DFT results

When cubic SrHfO3 (Pm-3m, no. 221) (uniaxial [110] strain of +1.6%, laterally clamped) is calculated with PBE, the energy relative to the unstrained cell is 2.967 meV/atom and the uniaxial stress, positive in tension is 4.452 GPa.

When SnGeBi4Te8 (C2/m, no. 12) ((001) in-plane biaxial strain of -2.25%) is calculated with GFN1-xTB (tight binding) (remark: doubtful: it relaxed to a cell whose proportions differ from the given one's by over 8%), the energy relative to the unstrained cell is 4.022 meV/atom and the mean in-plane stress, positive in tension is -1.133 GPa.

When CdSiN2 (R3m) (+1% biaxial strain in the (0001) plane) is calculated with r²SCAN, the energy relative to the unstrained cell is 2.063 meV/atom and the mean in-plane stress, positive in tension is 2.778 GPa.

When ordered RuGe0.5Si0.5 (P2_1, no. 4) (-2.25% uniaxial strain parallel to [010]) is calculated with PBE, the energy relative to the unstrained cell is 3.819 meV/atom and the uniaxial stress, positive in tension is -3.982 GPa.

We ran PET-OMat-S (machine-learned potential) on ZrTi3O8 (Cmmm) (-1.6% biaxial strain in the (010) plane) and found that its energy relative to the unstrained cell is 10.67 meV/atom and its mean in-plane stress, positive in tension is -9.856 GPa.

When Ag3VO4 (C2/c) (-2.25% biaxial strain in the (001) plane) is calculated with PET-OMAD-S+D3(BJ) (machine-learned potential), the energy relative to the unstrained cell is 2.940 meV/atom and the mean in-plane stress, positive in tension is -1.565 GPa.

When SiO2 (P6422) (+1.6% biaxial strain in the (0001) plane) is calculated with Vashishta (force field), the energy relative to the unstrained cell is 1.721 meV/atom and the mean in-plane stress, positive in tension is 1.276 GPa.

We ran GFN1-xTB (tight binding) on In4SbAs2P (P-42m) (-3% biaxial strain in the (110) plane) and found that its energy relative to the unstrained cell is -21.11 meV/atom and its mean in-plane stress, positive in tension is 1.891 GPa.